DFT results

PdSrTe in F-43m | PET-OMat-S (machine-learned potential) | enthalpy of formation -1.04 eV atom⁻¹
LaMgNiSi2 in I-4m2 | r²SCAN (remark: doubtful) | ħω_p (directional average) 3.679 eV | in-plane Drude plasma frequency 3.867 eV
CuRuSnZn in F-43m | PBEsol | enthalpy of formation 0.04 eV atom⁻¹
As2Be2Mg in P-3m1 | PET-OMat-S (machine-learned potential) | wavenumber of the lowest-lying optical phonon at the Brillouin zone centre (negative if imaginary) 92.90 cm⁻¹
Al2PdZr in Cmcm | MGGAC | calculated energy gap 0.00 eV
CuIr5 in P4/mmm | rSCAN | density of states N(E) averaged over approximately EF ± 0.2 eV 0.905 states/eV per atom
GeMgO3 in P2_1/m, +3.6% biaxial strain in the (001) plane | r²SCAN+D3(BJ) | strain energy 24.64 meV atom⁻¹ | average in-plane stress (σxx + σyy)/2 (tensile > 0) 9.045 GPa
Al6P5As in C222, at 1 GPa | LDA | calculated energy gap 1.36 eV
Hf4CN3 in P4/mmm | LAK | density of states N(E) averaged over approximately EF ± 0.2 eV 0.257 states/eV per atom
IrPdSc2 in P4/mmm | optB88-vdW | enthalpy of formation -1.05 eV atom⁻¹
In2AlAs2Sb in Cm | PBEsol (remark: without LO-TO splitting) | top zone-centre optical mode 337 cm⁻¹
SZn in P3m1, -2% biaxial strain in the (11-20) plane | HSE06 | calculated energy gap 3.44 eV [experimental value: unstrained SZn (phase not stated): band gap 3.68 eV (300 K)]
Au3Pd in I4/mmm | HSE06 (remark: doubtful) | avg. Fermi velocity vF 12.10 10⁵ m/s
AlF6LiRb2 in P-3m1 | HSE06+BSE | binding energy of the first direct exciton 1.677 eV | real part of the complex refractive index at 589 nm with excitonic effects 1.454
BeS3Se2Zn4 in R3m | MACE-MPA-0 (machine-learned potential) | stiffness matrix element C44 26.08 GPa | Poisson's ratio (Voigt–Reuss–Hill average) 0.302 | longitudinal sound speed in the polycrystalline material 4.974 km/s | transverse wave speed cT in a polycrystalline solid 2.647 km/s | Debye temperature from elastic wave velocities 322.0 K
S5SeW2Zr in Cm, at 1.5 GPa | HSE12 | calculated energy gap 0.00 eV